Calculated properties

## CaPd(CO3)2 (R-3)
DFT-r2SCAN results
ΔE to next VB (same spin): 0.03 eV

## monoclinic UNaRb2Cl6 (P21/c)
r²SCAN+U results
ΔE to next VB (same spin): 0.00 eV

## tetragonal BeAgCl4 (I-4)
r²SCAN+rVV10 results
ΔE to next VB (same spin): 0.36 eV

## RbKHgF6 (P3m1)
DFT-r2SCAN results
ΔE to next VB (same spin): 0.03 eV

## monoclinic PuCeLi2Cl8 (P2/m)
r²SCAN+U results
ΔE to next VB (same spin): 0.12 eV
ΔE to VB top of opposite spin: 1.99 eV

## triclinic TiIn2LiCl6 (P-1)
r²SCAN+U results
ΔE to next VB (same spin): 0.53 eV

## orthorhombic Gd2NF3 (Ibam)
DFT-r2SCAN results
ΔE to next VB (same spin): 0.69 eV

## FeV2O6 (C2/c)
r²SCAN+U results
ΔE to next VB (same spin): 0.00 eV

## rhombohedral MnOHF (R3m)
r²SCAN+U+rVV10 results
ΔE to next VB (same spin): 0.02 eV

## monoclinic Tc2ZnSr6O12 (C2/m)
DFT-r2SCAN results
ΔE to next VB (same spin): 0.00 eV

## trigonal PuSrKCl6 (P-31c)
r²SCAN+rVV10 results
ΔE to next VB (same spin): 0.00 eV
ΔE to VB top of opposite spin: 2.54 eV

## monoclinic RuEuBa2O6 (C2/m)
DFT-r2SCAN results
ΔE to next VB (same spin): 0.12 eV

## triclinic C14H34CuN4O18S2 (P-1)
r²SCAN+rVV10 results
ΔE to next VB (same spin): 0.59 eV
ΔE to VB top of opposite spin: 0.59 eV

## cubic HfPuK2O6 (Fm-3m)
DFT-r2SCAN results
ΔE to next VB (same spin): 1.01 eV

## Fr2HgF6 (Fm-3m)
DFT-r2SCAN results
ΔE to next VB (same spin): 0.00 eV

## monoclinic Fe2Cu2Ge4O13 (P21/m)
r²SCAN+U results
ΔE to next VB (same spin): 0.00 eV